- Zn3Al2SeS5 (space group R3): HSE06 calculated bandgap 3.45 eV